Calculated properties

Calculations on PdGa7Rh8F48 [P-1] with r2SCAN0 yield a formation energy of -2.43 eV per atom.

Calculations on a (2 1 0) slab of orthorhombic YIrAl [Pnma] with r2SCAN meta-GGA yield a γ_surf of 1.41 J/m².

With r2SCAN meta-GGA, we obtain for Mn17Fe12 [I-43m] a calculated VBM–CBM gap of 0.00 eV.

With r2SCAN meta-GGA, we obtain for rhombohedral Ba3Mn2RuO9 [R3m] a V/N of 13.3 A^3/atom.

Calculations on the (010) surface of sillimanite (Al2SiO5) [Pnma] (on: cation) with r2SCAN meta-GGA yield a H2O adsorption energy (ΔE_ads) at a cationic metal or metalloid center of -1.04 eV, a NH3 adsorption energy (ΔE_ads) at a cationic metal or metalloid center of -1.37 eV and an E_ads(H2O) − E_ads(NH3) on a metal or metalloid ion of 0.33 eV.

Calculations on monoclinic La2CrO6 [C2/c] with HSE06 with spin-orbit coupling where it matters, at 300 K yield a density of states effective mass for electrons mde with the HSE06 hybrid functional of 6.85 mₑ.

With r2SCAN meta-GGA, we obtain for NaCaPt2Ge [Cc] a bulk modulus B0 of 76 GPa.

Calculations on orthorhombic Ti4Fe2As3 [Amm2] (treated as non-magnetic) with r2SCAN meta-GGA yield a V/N of 14.2 A^3/atom.

Calculations on the (100) surface of Ta3Ge2 [P4/mbm] with r2SCAN meta-GGA yield an electron work function of 3.96 eV.

With r2SCAN+rVV10, we obtain for Ag2CdZn [P4/mmm] a formation energy of -0.06 eV per atom.

Calculations on a (1 0 1) slab of orthorhombic ScCoGe [Pnma] with r2SCAN meta-GGA yield an electron work function of 3.47 eV.

With r2SCAN meta-GGA, we obtain for the (10-2) surface of CsTeSe3 [P21/c] (remark: on (10−2), next to Se) a r2SCAN CH4* dissociation barrier of 2.72 eV, an Ea(CH4(g) dissociative adsorption, r2SCAN) of 2.635 eV, a DFT-r2SCAN energy of side-by-side CH4 dissociation products of 1.12 eV and a r2SCAN saddle-point energy for CH4 dissociation of 2.63 eV.